LAK run on VMoS4 in P-3m1, ε_[1-100] = -0.5%, uniaxial finished: density of states within about 0.4 eV of the Fermi level = 0.130 states/eV per atom, spin polarisation near the Fermi level = -35.27 %, largest spin moment on one atom = 0.976 μB
PBEsol run on CoNi3Al4 in Im-3m, +1% biaxial strain in the (001) plane finished: density of states within about 0.2 eV of the Fermi level = 0.563 states/eV per atom, spin polarisation near the Fermi level = -18.24 %, largest spin moment on one atom = 0.577 μB, energy relative to the unstrained cell = 1.130 meV/atom, mean in-plane stress, positive in tension = 1.728 GPa
revPBE run on BiWI in P-6m2, at p = 1 GPa finished: density of states within about 0.2 eV of the Fermi level = 0.930 states/eV per atom
LDA run on InSc4Y2N7 in R3m (remark: doubtful: the gap is so narrow that the bands may be inverted) finished: hole mass (harmonic mean over directions) = 0.621 m_e
LAK run on NbZrBa2O6 in P4/mmm finished: density of states within about 0.2 eV of the Fermi level = 0.272 states/eV per atom
rVV10 run on GeBiSb3S7 in P3m1, at 0.5 GPa finished: volume = 24.5 Å³/atom
PBE run on GeSi3C in R3m finished: lattice constant a = 3.607 Å, lattice constant c = 45.18 Å, density = 3.305 g/cm³, mean distance to the nearest neighbour = 2.133 Å, shortest distance from Si to its first shell of neighbours = 1.911 Å, longest distance from Si to its first shell of neighbours = 2.429 Å
PET-OMat-S (machine-learned potential) run on Ta3C2 in P63/mmc finished: elastic constant C11 = 376.1 GPa, elastic constant C12 = 116.9 GPa, elastic constant C13 = 187.0 GPa, elastic constant C33 = 413.3 GPa, elastic constant C44 = -602.2 GPa
PBE run on Ga2B3N4P in Imm2, on the lattice of Al2B3N4P finished: hole mass (harmonic mean over directions) = 0.390 m_e
PBEsol run on Al2YScO6 in I-42m finished: volume = 9.6 Å³/atom
LDA run on yttrium scandate in P2/m, biaxial ε_∥ = +0.5%, (001) plane finished: mean electron mass = 1.34 m_e
rVV10 run on Ge2InSbTe5 in P3m1, ε_[1-100] = +0.8%, uniaxial finished: volume = 31.6 Å³/atom
PET-OMAD-S (machine-learned potential) run on HfMgSb2 in R-3m finished: bulk modulus = 63 GPa
LDA run on PtSb2 in Pa-3, on the lattice of AuSb2 finished: lowest optical phonon at the zone centre (negative if imaginary) = 69.52 cm⁻¹
PBE+D3(BJ) run on Ga2TeSe in P-3m1, biaxial ε_∥ = +1.2%, (0001) plane finished: volume = 27.7 Å³/atom
PBE run on CSi7 in R3, biaxial ε_∥ = +0.8%, (0001) plane finished: volume = 16.4 Å³/atom